Calculated properties

formula & symmetry & functional & phonon-limited basal-plane resistivity at room temperature [μΩ cm] & 300 K lattice-scattering resistivity along c [μΩ cm] & EPC constant λ & electron mean free path at room temperature [nm] \\
\hline
AlHfZn & I4mm & r²SCAN & 14.05 & 40.18 & 0.404 & 7.005 \\
ScTi$_4$Cu & P4/mmm, tetragonal & r²SCAN & 56.50 & 82.70 & 0.474 & 3.297 \\